At the PBEsol, from the elastic constants level, thallium tantalum selenide (Tl3TaSe4) in No. 217 shows a longitudinal sound speed of a polycrystal of 2.08 km/s, a shear sound speed of a polycrystal of 0.93 km/s and a Debye temperature from the elastic constants of 92 K.